Calculated properties

[r2SCAN on HSE06 geometries] alpha-quartz SiO2 [P3221], N on O's site, charge +1, spin 1, about C1 symmetry, nucleus: O with 2 Si at 1.58 to 1.63 Å, 2.66 Å from the atom with the most spin (remark: HSE06, which gave the structure, may spread the hole too far): ¹⁷O quadrupole coupling constant = -4.71 MHz, N↑ − N↓ in the atom's Voronoi cell = 0.035 electrons